Formula & Case & Method & Theoretical direct band gap [eV] & measured \\
\hline
trigonal Cs$_3$Bi$_2$Br$_9$ & structure relaxed with r2SCAN+rVV10 & HLE17 & 3.03 & band gap 2.56 eV (undoped) \\
antifluorite Mg$_2$Pb & - & B3LYP & 0.89 & - \\